{"formula": "AgRh₂Sr₆", "sg": "No. 162", "case": "(101̄0) facet, 12.7 Å film", "xc": "r²SCAN", "average nearest-neighbour interatomic distance [angstrom]": 2.774, "vertical distance between the film's topmost and bottommost nuclei [angstrom]": 10.42, "separation of the closest pair of atoms [angstrom]": 2.612}
{"formula": "IrNiO₄", "sg": "No. 109", "case": "(110) facet, 6.6 Å film", "xc": "GGA-PBEsol", "average nearest-neighbour interatomic distance [angstrom]": 1.881, "vertical distance between the film's topmost and bottommost nuclei [angstrom]": 6.262, "separation of the closest pair of atoms [angstrom]": 1.853}
{"formula": "ordered Hf₀.₅Ti₁.₅Ga", "sg": "No. 26", "case": "(010) facet, 8.3 Å film", "xc": "r²SCAN", "average nearest-neighbour interatomic distance [angstrom]": 2.670, "vertical distance between the film's topmost and bottommost nuclei [angstrom]": 6.573, "separation of the closest pair of atoms [angstrom]": 2.601}
{"formula": "Bi₂S₂Te", "sg": "No. 166", "case": "nanosheet, 3 layers", "xc": "HSE06+D3", "average nearest-neighbour interatomic distance [angstrom]": 2.830, "thickness d from the bottommost to the topmost atom [angstrom]": 26.71, "mean interlayer distance [angstrom]": 9.868}
{"formula": "As₂Ca₂Cd", "sg": "No. 36", "case": "(010) facet, 16.2 Å film", "xc": "HSE", "average nearest-neighbour interatomic distance [angstrom]": 2.783, "vertical distance between the film's topmost and bottommost nuclei [angstrom]": 14.27, "separation of the closest pair of atoms [angstrom]": 2.611}
{"formula": "CdHg₂SSe₂", "sg": "No. 36", "case": "(100) facet, 6.4 Å film", "xc": "HSE", "average nearest-neighbour interatomic distance [angstrom]": 2.569, "vertical distance between the film's topmost and bottommost nuclei [angstrom]": 4.531, "separation of the closest pair of atoms [angstrom]": 2.563}
{"formula": "Al₂Ni", "sg": "No. 139", "case": "(100) facet, 10.0 Å film", "xc": "r²SCAN", "average nearest-neighbour interatomic distance [angstrom]": 2.392, "vertical distance between the film's topmost and bottommost nuclei [angstrom]": 8.562, "separation of the closest pair of atoms [angstrom]": 2.306}
{"formula": "ScHfZn2", "sg": "P4/mmm", "case": "(110) surface, 6.9 Å film", "xc": "r²SCAN", "average nearest-neighbour interatomic distance [angstrom]": 2.814, "vertical distance between the film's topmost and bottommost nuclei [angstrom]": 5.001, "separation of the closest pair of atoms [angstrom]": 2.764}
{"formula": "IrCu", "sg": "P4/nmm", "case": "(110) surface, 7.7 Å film", "xc": "r²SCAN", "average nearest-neighbour interatomic distance [angstrom]": 2.518, "vertical distance between the film's topmost and bottommost nuclei [angstrom]": 5.638, "separation of the closest pair of atoms [angstrom]": 2.440}
{"formula": "Ge₂Nb₂Ta", "sg": "No. 127", "case": "(101) facet, 9.4 Å film", "xc": "r²SCAN", "average nearest-neighbour interatomic distance [angstrom]": 2.580, "vertical distance between the film's topmost and bottommost nuclei [angstrom]": 8.870, "separation of the closest pair of atoms [angstrom]": 2.492}
{"formula": "CdO", "sg": "I4/m", "case": "(101) surface, 10.4 Å film", "xc": "HSE", "average nearest-neighbour interatomic distance [angstrom]": 2.080, "vertical distance between the film's topmost and bottommost nuclei [angstrom]": 8.738, "separation of the closest pair of atoms [angstrom]": 2.020}
{"formula": "Au₅HfZn₄", "sg": "No. 123", "case": "(110) facet, 6.6 Å film", "xc": "r²SCAN", "average nearest-neighbour interatomic distance [angstrom]": 2.719, "vertical distance between the film's topmost and bottommost nuclei [angstrom]": 4.851, "separation of the closest pair of atoms [angstrom]": 2.647}
{"formula": "AsBiSe", "sg": "No. 62", "case": "(110) facet, 3.5 Å film", "xc": "r²SCAN", "average nearest-neighbour interatomic distance [angstrom]": 2.560, "vertical distance between the film's topmost and bottommost nuclei [angstrom]": 3.296, "separation of the closest pair of atoms [angstrom]": 2.379}
{"formula": "I₆MnRb₂", "sg": "No. 225", "case": "(111) facet, 19.2 Å film", "xc": "r²SCAN", "average nearest-neighbour interatomic distance [angstrom]": 2.984, "vertical distance between the film's topmost and bottommost nuclei [angstrom]": 16.26, "separation of the closest pair of atoms [angstrom]": 2.707}
{"formula": "GaIn₅Y₆", "sg": "No. 65", "case": "(010) facet, 15.6 Å film", "xc": "r²SCAN", "average nearest-neighbour interatomic distance [angstrom]": 3.187, "vertical distance between the film's topmost and bottommost nuclei [angstrom]": 13.66, "separation of the closest pair of atoms [angstrom]": 3.136}
{"formula": "Na5BrI4", "sg": "I4/mmm", "case": "(110) surface, 12.7 Å film", "xc": "HSE", "average nearest-neighbour interatomic distance [angstrom]": 3.093, "vertical distance between the film's topmost and bottommost nuclei [angstrom]": 9.905, "separation of the closest pair of atoms [angstrom]": 2.917}